Ba2Pd3P [No. 25] by DFT (PBEsol) → cell volume per atom 24.3 Å³ per atom
ZrTi2S3Se3 [No. 156] by HSE06+D3(BJ) → calculated E_gap 0.38 eV